Calculated properties

Crystal  Symmetry  Case  Theory  Remark  Result
amorphous Ga-Zn oxide (Ga:Zn = 5:1)  -  Ga atom (with a share of the trapped electrons; neighbours O at 1.84, 1.89 and 1.92 Å; nearest metal Ga at 2.45 Å; 1.56 Å from the defect) at an O vacancy (charge 0; the missing O was bonded to 2 Ga and 1 Zn; nearest metals Ga at 1.6 Å, Ga at 1.6 Å, Zn at 2.3 Å, Ga at 2.9 Å and Ga at 3.2 Å)  r²SCAN ΔSCF  not checked against measurements; a learned potential made the glass  gallium 2p core-level binding energy minus its mean value in the film without defects -0.26 eV
non-crystalline Al₂O₃ layer over a non-crystalline InGaZnO₄ underlayer  -  Ga atom (bonded to 3 O at 1.79 to 1.83 Å and 1 F at 1.91 Å; bonded to the added F; 0.4 Å into the amorphous InGaZnO4 from the interface) at an O vacancy with added F (charge +1; 0.9 Å into the amorphous Al2O3 from the interface) in a stack  HSE06 ΔSCF  atoms' shifts narrowly missed their lab check; one small model of the interface; includes a wider rearrangement of the stack; atoms move off their sites  core-level shift (CLS) of Ga 2p from its mean binding energy inside the pristine (defect-free) amorphous InGaZnO₄ 0.38 eV
amorphous In-Ga-Zn oxide (In:Ga:Zn = 2:3:1)  -  Ga atom (with a share of the trapped electrons; neighbours O at 1.85, 1.95 and 2.01 Å; nearest metal In at 2.55 Å; 2.34 Å from the defect) at an O vacancy holding one H (charge -1; as H on metal; the missing O was bonded to 2 In, 1 Ga and 1 Zn; nearest metals In at 1.7 Å, Zn at 2.2 Å, Ga at 2.3 Å, In at 3.1 Å and Ga at 3.4 Å)  HSE06 ΔSCF on r²SCAN geometries  not checked against measurements; a learned potential made the glass; it may ionize in a larger cell; metals trap two of the electrons, and in HSE06 such forms are almost never as stable as charge +1; without the cell's charged background, about 0.2 eV higher per unit of positive charge  gallium 2p core-level binding energy minus its mean value in the film without defects -0.92 eV
am-Ga₂O₃  -  Ga atom (with a share of the trapped electrons; neighbours O at 1.86, 1.87, 2.03 and 2.28 Å; nearest metal Ga at 2.40 Å; 3.0 Å from the defect) at interstitial H (charge -1; as a hydroxyl; nearest metals Ga at 2.3 Å, Ga at 2.3 Å, Ga at 2.4 Å, Ga at 2.5 Å and Ga at 2.9 Å)  LAK ΔSCF on r²SCAN geometries  not checked against measurements; a learned potential made the glass; metals trap two of the electrons; includes a lasting rearrangement of the glass; without the cell's charged background, about 0.2 eV higher per unit of positive charge  gallium 2p core-level binding energy minus its mean value in the film without defects -0.66 eV
InGaZnO₄ in a low-density amorphous state at 4.75 g/cm³  -  Ga atom (with a share of the trapped electrons; neighbours O at 1.85, 1.97, 2.06 and 2.27 Å; nearest metal Zn at 2.74 Å; 1.43 Å from the defect) at an O vacancy (charge 0; the missing O was bonded to 2 In and 1 Ga; nearest metals Ga at 1.4 Å, In at 2.0 Å, In at 2.0 Å, Ga at 3.1 Å and Zn at 3.1 Å)  LAK ΔSCF on r²SCAN geometries  not checked against measurements; a learned potential made the glass  gallium 2p core-level binding energy minus its mean value in the film without defects -0.71 eV
slab of Al₀.₂₅Ga₀.₇₅N with Si₃N₄-covered polar faces  -  Ga atom (bonded to 4 N at 1.84 to 1.97 Å; 1.8 Å from the defect's centre; 1.5 Å into the Al0.25Ga0.75N from the interface at the N face (000-1) of Al0.25Ga0.75N) at an N dangling bond (backed by three Ga) (charge -1; 1.0 Å into the Al0.25Ga0.75N from the interface at the N face (000-1) of Al0.25Ga0.75N) in a stack  HSE06 ΔSCF  atoms' shifts narrowly missed their lab check; one small model of the interface  Ga 2p BE shift vs. the same atom without the defect -0.97 eV
amorphous ternary oxide containing gallium and zinc in a mole ratio of 1 to 1  -  Ga atom (neighbours O at 1.85, 1.88, 1.92 and 2.19 Å; H at 1.61 Å; nearest metal Ga at 2.86 Å; 1.61 Å from the defect) at an O vacancy holding two H (charge 0; as two H on metals; the missing O was bonded to 2 Ga and 1 Zn; nearest metals Ga at 1.8 Å, Ga at 1.9 Å, Zn at 2.4 Å, Zn at 2.6 Å and Ga at 3.4 Å)  LAK ΔSCF on r²SCAN geometries  not checked against measurements; a learned potential made the glass; includes a lasting rearrangement of the glass  gallium 2p core-level binding energy minus its mean value in the film without defects 0.06 eV
non-crystalline In–Ga–Zn oxide with [In]:[Ga]:[Zn] = 5:1:6  -  Ga atom (neighbours O at 1.85, 1.86 and 1.91 Å; H at 1.55 Å; nearest metal Zn at 2.96 Å; 1.55 Å from the defect) at an O vacancy holding two H (charge 0; as one H on metal and a hydroxyl; the missing O was bonded to 2 In and 1 Ga; nearest metals Ga at 1.9 Å, In at 2.3 Å, In at 2.5 Å, Zn at 3.2 Å and Zn at 3.8 Å)  r²SCAN ΔSCF  not checked against measurements; a learned potential made the glass; it may ionize in a larger cell  gallium 2p core-level binding energy minus its mean value in the film without defects 0.17 eV
amorphous ternary oxide containing indium and gallium in a mole ratio of 1 to 2  -  Ga atom (neighbours O at 1.81, 1.82 and 1.90 Å; H at 1.62 Å; nearest metal Ga at 3.15 Å; 1.62 Å from the defect) at an O vacancy holding one H (charge +1; as H on metal; the missing O was bonded to 2 In and 1 Ga; nearest metals Ga at 1.7 Å, In at 2.1 Å, In at 2.3 Å, Ga at 3.4 Å and Ga at 3.5 Å)  LAK ΔSCF on r²SCAN geometries  not checked against measurements; a learned potential made the glass; without the cell's charged background, about 0.2 eV higher per unit of positive charge  gallium 2p core-level binding energy minus its mean value in the film without defects 0.26 eV
amorphous In-Ga-Zn oxide (In:Ga:Zn = 1:2:1)  -  Ga atom (neighbours O at 1.85, 1.92 and 1.92 Å; H at 1.53 Å; nearest metal Ga at 2.94 Å; 1.53 Å from the defect) at interstitial H (charge -1; as H on metal; nearest metals Ga at 1.5 Å, Zn at 2.3 Å, Ga at 3.1 Å, Ga at 3.2 Å and Ga at 3.2 Å)  r²SCAN ΔSCF  not checked against measurements; a learned potential made the glass; usually not the lowest form at this charge; without the cell's charged background, about 0.2 eV higher per unit of positive charge  gallium 2p core-level binding energy minus its mean value in the film without defects 0.30 eV
amorphous ternary oxide containing gallium and zinc in a mole ratio of 1 to 2  -  Ga atom (neighbours O at 1.86, 1.87, 1.87 and 1.92 Å; nearest metal Zn at 2.83 Å), no defects, quench #4  r²SCAN ΔSCF  not checked against measurements; a learned potential made the glass  gallium 2p core-level binding energy minus its mean value in the film without defects 0.47 eV
amorphous ternary oxide containing indium and gallium in a mole ratio of 1 to 1  -  Ga atom (with a share of the trapped electrons; neighbours O at 1.88, 1.88 and 1.94 Å; nearest metal In at 2.67 Å; 1.5 Å from the defect) at an O vacancy (charge 0; the missing O was bonded to 1 In and 2 Ga; nearest metals Ga at 1.5 Å, In at 1.6 Å, Ga at 2.6 Å, Ga at 3.3 Å and In at 3.4 Å)  HSE06 ΔSCF on r²SCAN geometries  not checked against measurements; a learned potential made the glass  gallium 2p core-level binding energy minus its mean value in the film without defects -0.19 eV
amorphous ternary oxide containing indium and gallium in a mole ratio of 1 to 5  -  Ga atom (neighbours O at 1.81, 1.84 and 1.87 Å; H at 1.57 Å; nearest metal Ga at 2.94 Å; 1.57 Å from the defect) at interstitial H (charge -1; as H on metal; nearest metals Ga at 1.6 Å, Ga at 2.3 Å, Ga at 2.4 Å, Ga at 2.9 Å and In at 3.2 Å)  r²SCAN ΔSCF  not checked against measurements; a learned potential made the glass; usually not the lowest form at this charge; without the cell's charged background, about 0.2 eV higher per unit of positive charge  gallium 2p core-level binding energy minus its mean value in the film without defects -0.36 eV
wurtzite AlN  P6₃mc  complex of a Ga dopant on an Al site and a S dopant on a N site, charge +1, atom: Ga with 3 N at 1.90 to 1.91 Å and 1 S at 2.23 Å, part of the defect  HSE06 ΔSCF on r²SCAN geometries  such values missed their lab check, which had only other elements  Ga 2p core-level binding energy shift relative to substitutional Ga on the Al site in charge state 0 0.77 eV
zinc-blende GaP  F-43m  Te on P's site next to a vacancy of Ga, charge -2, atom: Ga with 3 P at 2.35 to 2.36 Å and 1 Te at 2.61 Å, 2.6 Å from the defect  r²SCAN ΔSCF  such values missed their lab check, which had only other elements; one k-point can split like atoms by about 0.3 eV  Ga 2p binding energy shift with respect to the pristine bulk -0.46 eV; initial-state contribution to the Ga 2p core-level shift relative to the perfect crystal -0.40 eV; core-hole screening component of the gallium 2p XPS chemical shift vs. the defect-free crystal -0.06 eV
Al₂O₃ on arsenic-terminated (001) In₀.₅Ga₀.₅As  -  Ga atom (bonded to 1 O at 1.82 Å and 3 As at 2.50 to 2.61 Å; bonded to the added O; 2.5 Å into the In0.5Ga0.5As from the interface) at an As dangling bond (backed by one As, one Ga and one In) with O in place of the As (charge -2; 1.6 Å into the In0.5Ga0.5As from the interface) in a stack  r²SCAN ΔSCF on HSE06 geometries  atoms' shifts narrowly missed their lab check; one small model of the interface; the alloy is an ordered stand-in; includes a wider rearrangement of the stack  Ga 2p BE shift (reference: mean line position inside defect-free In₀.₅Ga₀.₅As) -0.75 eV
amorphous In-Ga-Zn oxide (In:Ga:Zn = 1:4:1)  -  Ga atom (neighbours O at 1.81, 1.85 and 1.86 Å; H at 1.62 Å; nearest metal Ga at 2.95 Å; 1.62 Å from the defect) at an O vacancy holding two H (charge 0; as two H on metals; the missing O was bonded to 3 Ga and 1 Zn; nearest metals Ga at 1.7 Å, Ga at 2.0 Å, Ga at 2.4 Å, Zn at 2.7 Å and Ga at 3.5 Å)  HSE06 ΔSCF on r²SCAN geometries  not checked against measurements; a learned potential made the glass  gallium 2p core-level binding energy minus its mean value in the film without defects -0.05 eV
non-crystalline Al₂O₃ layer over a non-crystalline In₃GaZn₂O₈ underlayer  -  Ga atom (bonded to 5 O at 1.85 to 2.14 Å; 3.0 Å from the defect's centre; 6.2 Å into the amorphous In3GaZn2O8 from the interface) at an O vacancy (charge +2; 6.8 Å into the amorphous In3GaZn2O8 from the interface) in a stack  PBEsol ΔSCF on HSE06 geometries  atoms' shifts narrowly missed their lab check; one small model of the interface; includes a wider rearrangement of the stack; an unsure alignment  core-level shift (CLS) of Ga 2p from its mean binding energy inside the pristine (defect-free) amorphous In₃GaZn₂O₈ 0.13 eV; Ga 2p binding energy shift due to initial-state effects, relative to the line averaged over the interior of the amorphous In₃GaZn₂O₈ before the defect is introduced 0.16 eV; total minus initial-state Ga 2p BE shift, both measured from the mean line inside the amorphous In₃GaZn₂O₈ with the defect absent -0.03 eV
amorphous ternary oxide containing gallium and zinc in a mole ratio of 2 to 1  -  Ga atom (with a share of the trapped electrons; neighbours O at 1.85, 1.89 and 1.91 Å; nearest metal Ga at 2.44 Å; 1.5 Å from the defect) at an O vacancy (charge 0; the missing O was bonded to 2 Ga and 1 Zn; nearest metals Ga at 1.2 Å, Ga at 1.5 Å, Zn at 2.7 Å, Ga at 3.5 Å and Zn at 3.6 Å)  HSE06 ΔSCF on r²SCAN geometries  not checked against measurements; a learned potential made the glass; includes a lasting rearrangement of the glass  gallium 2p core-level binding energy minus its mean value in the film without defects -0.32 eV
Al₂O₃ on gallium-terminated (001) GaSb  -  Ga atom (bonded to 3 O at 1.92 to 2.08 Å and 1 Sb at 2.69 Å; at the interface) in a stack  r²SCAN ΔSCF on HSE06 geometries  atoms' shifts narrowly missed their lab check; one small model of the interface  gallium 2p binding energy minus its average over the interior of the GaSb 1.00 eV
amorphous In-Ga oxide (In:Ga = 2:1)  -  Ga atom (neighbours O at 1.83, 1.83 and 1.84 Å; H at 1.57 Å; nearest metal In at 3.21 Å; 1.58 Å from the defect) at interstitial H (charge -1; as H on metal; nearest metals Ga at 1.6 Å, In at 2.1 Å, In at 2.6 Å, In at 3.2 Å and In at 3.5 Å)  HSE06 ΔSCF on r²SCAN geometries  not checked against measurements; a learned potential made the glass; usually not the lowest form at this charge; without the cell's charged background, about 0.2 eV higher per unit of positive charge  gallium 2p core-level binding energy minus its mean value in the film without defects -0.44 eV
GaAs(110)–HfO₂ interface structure  -  Ga atom (bonded to 1 O at 1.98 Å and 3 As at 2.46 to 2.48 Å; 2.5 Å from the defect's centre; 1.0 Å into the GaAs from the interface) at an As dangling bond (backed by three Ga) (charge 0; spin moment 1 μB; 1.1 Å into the GaAs from the interface) in a stack  HSE06 ΔSCF  atoms' shifts narrowly missed their lab check; one small model of the interface; the mean of any spin-split line  Ga 2p BE shift (reference: mean line position inside defect-free GaAs) 0.34 eV
non-crystalline In–Ga–Zn oxide with [In]:[Ga]:[Zn] = 3:2:1  -  Ga atom (with a share of the trapped electrons; neighbours O at 1.86, 1.87 and 1.89 Å; nearest metal In at 2.53 Å; 1.68 Å from the defect) at an O vacancy holding one H (charge -1; as H on metal; the missing O was bonded to 2 In and 1 Ga; nearest metals Ga at 1.7 Å, In at 1.8 Å, In at 2.2 Å, Ga at 3.1 Å and Ga at 3.4 Å)  r²SCAN ΔSCF  not checked against measurements; a learned potential made the glass; it may ionize in a larger cell; metals trap two of the electrons, and in HSE06 such forms are almost never as stable as charge +1; without the cell's charged background, about 0.2 eV higher per unit of positive charge  gallium 2p core-level binding energy minus its mean value in the film without defects -0.73 eV
non-crystalline In–Ga–Zn oxide with [In]:[Ga]:[Zn] = 1:3:2  -  Ga atom (neighbours O at 1.81, 1.83, 1.91 and 1.95 Å; nearest metal Zn at 2.96 Å; 3.86 Å from the defect) at interstitial H (charge +1; as a hydroxyl; nearest metals Ga at 2.3 Å, Ga at 2.4 Å, Zn at 2.5 Å, Zn at 2.9 Å and Ga at 3.1 Å)  r²SCAN ΔSCF  not checked against measurements; a learned potential made the glass; includes a lasting rearrangement of the glass; without the cell's charged background, about 0.2 eV higher per unit of positive charge  gallium 2p core-level binding energy minus its mean value in the film without defects 0.37 eV